Computed values

With ωB97X-D3(BJ), we obtain for gaseous GeCl3(OCH2CF3)⁻ (doublet, anion of: trichloro(2,2,2-trifluoroethoxy)germane) a largest Cl-Ge-O angle of 100 degrees.